Calculated properties

Crystal	Space group	Theory	V/N [Å³/atom]
Na2BeSiSe4	#82	HSE	23.6